transition-state theory on optB88-vdW//r2SCAN+rVV10 run on amorphous SiO2 film surface with an areal OH density of 4.1/nm², reaction [C11H19O2]* + HfCl4 → Cl* + [C11H19O2]HfCl3 at a full inhibitor layer of 2,2,6,6-tetramethyl-3,5-heptanedione (enol) (bound by Hthd + OH* → C11H19O2* + H2O; 1.4 per nm²), 1.45 nm² supercell, gas pressure 10 Pa (remark: not checked against measurements; an unconfirmed saddle; one patch of a glass that a learned potential made; the reference layer relaxed to a lower form; the slab has a lower form; with estimated vibrations) finished: log10 of the net rate per site in s⁻¹ at 150 °C, ignoring competing reactions = -15.8, log10 of the net rate per site in s⁻¹ at 250 °C, ignoring competing reactions = -13.0, log10 of the net rate per site in s⁻¹ at 350 °C, ignoring competing reactions = -11.1
transition-state theory on r2SCAN+rVV10 run on clean (110) facet of W, reaction [C5H4N]* + HfCp(NMe2)3 → NMe2* + [C5H4N]Hf(C5H5)(NMe2)2* (HfCp(NMe2)3 = (cyclopentadienyl)tris(dimethylamido)hafnium) at a full inhibitor layer of pyridine (bound by pyridine → C5H4N* + ½ H2; 4.7 per nm²), 1.48 nm² supercell, gas pressure 10 Pa (remark: not checked against measurements; from a constrained structure, not a true saddle; the final products' energy is unknown; with estimated vibrations) finished: log10 of the net rate per site in s⁻¹ at 150 °C, ignoring competing reactions = -68.4, log10 of the net rate per site in s⁻¹ at 250 °C, ignoring competing reactions = -56.7, log10 of the net rate per site in s⁻¹ at 350 °C, ignoring competing reactions = -48.7